Simulation summary

a mean-field microkinetic model on optB88-vdW//rev-vdW-DF2 (worse than guessing on published processes) run on thermal ALD, film: TaSi2, starting surface: TaSi2(10-12), Si-terminated, pulse sequence: TaF5, SiH3CH3, doses: 10 Pa for 2 s then 100 Pa for 10 s, with 5 s purges (remark: this model missed its lab check; some by-products' volatility is assumed; saturation is unsure, as dense layers rebuild the surface; no growth of TaSi2, with solid TaC favoured; that may be false, as this functional puts deposition too far uphill; not yet steady) finished: net growth per cycle (GPC) of Si at 100 °C = 0.00 atoms/nm², net growth per cycle (GPC) of Ta at 100 °C = 0.0055 atoms/nm², net growth per cycle (GPC) of Si at 200 °C = 0.00 atoms/nm², net growth per cycle (GPC) of Ta at 200 °C = 0.00 atoms/nm²
HSE06-D3(BJ)//r2SCAN+rVV10 with a ωB97M-V cluster correction run on (110)-oriented Si with an otherwise H-saturated surface, reaction SiCl3* + H* → SiCl2* + HCl(g) (elimination from an adsorbed fragment; the group's Cl leaves with the other site's H, and its Si atom bonds to that site) at two bonded surface atoms (Si-SiCl3 and Si-H), 1.25 nm² cell (remark: not checked against measurements) finished: ΔE_rxn (to separated products) = 2.64 eV, reaction energy (to the adsorbed products, before desorption) = 2.48 eV, ΔE for desorption of the volatile product = 0.16 eV
RPBE//rev-vdW-DF2 run on HCOOH(ads) → HCO(ads) + OH(ads) on Cu(111) (remark: the reactant is unbound in this method, so this means little) finished: transition-state energy relative to the adsorbed reactant = 1.69 eV
r2SCAN+rVV10 on rev-vdW-DF2 geometries run on bare (001) surface of the monoclinic polymorph of HfO2, ordered monolayer of the phosphonic acid C11H25O4P (R-PO(OH)2 → RPO3H* + H*, R = 11-hydroxyundecyl, H* on a surface anion) (remark: not checked against measurements; a small difference, which magnifies errors; at one density or more, includes a rearrangement of the surface; at one density or more, protons moved, so the layer isn't quite the equation's product) finished: energy change per molecule added on taking the packing density from 2.53 to 3.79 per nm² (negative if energy is released) = -4.1 eV